amorphous InGaZnO4 of low density (5.24 g/cm³), O atom (bonded to 2 In and 1 Zn; to 3 In and 1 Zn without the defect; 2.68 Å from the defect) at interstitial H (charge -1; as H on metal; nearest metals In at 1.8 Å, In at 1.9 Å, Zn at 2.8 Å, Zn at 3.0 Å and Zn at 3.3 Å)
functional: r2SCAN meta-GGA
remark: not checked against measurements; a learned potential made the glass; usually not the lowest form at this charge; includes a lasting rearrangement of the glass; without the cell's charged background, about 0.2 eV higher per unit of positive charge; with the core hole its sign may differ
initial-state O 1s binding-energy shift (relative to its element's mean in the defect-free film): -0.55 eV
initial-state O 1s binding-energy shift (relative to the same atom without the defect): -0.36 eV